Task: estimate the DFT-PBEsol result for hexagonal O3W(11-20) [No. 191] (8.6 Å thick) (remark: doubtful: the cells may differ in a second way, such as a distortion that only some of them made, so their differences needn't come from the stated change).
Answer: surface energy 1.27 J/m²

Task: estimate the DFT-PBE result for the (001) surface of MnP-type NiSi [Pnma] (8.3 Å film).
Answer: surface energy 2.04 J/m²

Q: What does DFT-r2SCAN give for AlTh2(101) [No. 140] (9.0 Å thick)?
A: The surface energy is 1.29 J/m².

Task: estimate the MACE-MPA-0 (machine-learned potential) result for GeMoSi(110) [No. 107] (9.1 Å thick).
Answer: surface energy 1.55 J/m²

Task: estimate the DFT-r2SCAN result for layered perovskite KLaO4Ti(100) (7.6 Å thick).
Answer: surface energy 0.91 J/m²

Task: estimate the PBE+D3 result for AlGaO3(11-20) [No. 161] (7.3 Å thick) (remark: doubtful: it includes the strain energy of another functional's geometry).
Answer: surface energy 2.04 J/m²

Q: What does PET-MAD-S 1.6 (machine-learned potential) give for theta-NTa(11-20) [No. 187] (7.3 Å thick)?
A: The surface energy is 3.34 J/m².

Task: estimate the DFT-PBEsol result for the (100) surface of HfZrN [Pmn21] (6.5 Å film).
Answer: surface energy 2.53 J/m²

Q: What does SevenNet-0 (machine-learned potential) give for beta-N4Si3(0001) (4.4 Å thick)?
A: The surface energy is 2.73 J/m².
In experiments on N4Si3 (phase not stated), the mean surface energy is 1.8 J/m² (powder, clean, not oxidised).

Task: estimate the optB88-vdW result for the (100) surface of NbP [I41md] (5.0 Å film) (remark: doubtful: it includes the strain energy of another functional's geometry).
Answer: surface energy 2.82 J/m²

Task: estimate the DFT-PBEsol result for the (001) surface of orthorhombic PtSi [Pnma] (8.9 Å film).
Answer: surface energy 1.74 J/m²

Task: estimate the PW91 result for the (010) surface of Al6P2As3Sb [Cm] (6.1 Å film) (remark: doubtful: it includes the strain energy of another functional's geometry).
Answer: surface energy 0.73 J/m²

Q: What does DFT-PBEsol give for rutile-type F2V(001) (4.9 Å thick)?
A: The surface energy is 1.11 J/m².

Task: estimate the DFT-PBE result for ordered Ta0.5Nb0.5Sb(100) [No. 44] (7.4 Å thick) (remark: doubtful: it includes the strain energy of another functional's geometry).
Answer: surface energy 1.59 J/m²

Q: What does DFT (LDA) give for CaSn(010) [No. 63] (11.5 Å thick) (remark: doubtful: it includes the strain energy of another functional's geometry)?
A: The surface energy is 0.52 J/m².

Q: What does DFT-PBE give for the (110) face of clausthalite (PbSe) (17.5 Å thick) (remark: doubtful: it includes the strain energy of another functional's geometry)?
A: The surface energy is 0.30 J/m².

Task: estimate the DFT-PBE result for LiNbO3-type LiO3Ta(11-20) (7.7 Å thick) (remark: doubtful: it includes the strain energy of another functional's geometry).
Answer: surface energy 1.31 J/m²

Q: What does DFT-PBEsol give for B2 AlRu(110) [No. 221] (16.8 Å thick)?
A: The surface energy is 2.57 J/m².

Task: estimate the DFT-PBE result for the (001) surface of tetragonal BaO2 [I4/mmm] (13.8 Å film).
Answer: surface energy 0.22 J/m²

Q: What does DFT-PBEsol give for ordered Mg0.5Cd0.5S0.5Se0.5(11-20) [No. 156] (8.3 Å thick)?
A: The surface energy is 0.42 J/m².

Task: estimate the PBE+D3(BJ)+U result for chalcopyrite CuInSe2(110) [No. 122] (6.2 Å thick) (remark: doubtful: it includes the strain energy of another functional's geometry).
Answer: surface energy 0.55 J/m²

Task: estimate the PET-MAD-S 1.6+D3(BJ) (machine-learned potential) result for ordered In0.75Ga0.25N(11-20) [No. 160] (6.9 Å thick).
Answer: surface energy 1.61 J/m²

Task: estimate the DFT-PBE result for the (001) surface of KF [Fm-3m] (5.4 Å film).
Answer: surface energy 0.17 J/m²

Task: estimate the PET-OMAD-S (machine-learned potential) result for AlGa2N3(10-10) [No. 164] (5.2 Å thick).
Answer: surface energy 2.86 J/m²